First-principles data

Calculations on the (110) surface of Na2HgO2 (I4/mmm) (7.4 Å film) with DFT (PBE) yield an ionization energy of 4.82 eV.